DFT results

formula, method, remark, result
"film of Ni2Si(001) [Pnma] on ZrO2(110) [Fm-3m], coincidence cell 2", r2SCAN+rVV10 with HSE06 band edges, this method failed a lab check: a barrier's change between two metals on one substrate, n-type SBH 1.06 eV; p-type SBH 3.93 eV
Pm-3m YPd3(100) on Ama2 Sr2GeSe4(010), r2SCAN+rVV10, -, minimum distance across the interface d_min 2.40 Å; interface dipole potential 1.63 eV
"Fm-3m HoAs(100) on Fm-3m CaS(100), fit 2", r2SCAN+rVV10, this method failed a lab check: work of separation, interface separation energy 0.458 J m-2
Ni3P(110) [I-4] on SiC(110) [F-43m], r2SCAN+rVV10, this method failed a lab check: work of separation, interface separation energy 2.63 J m-2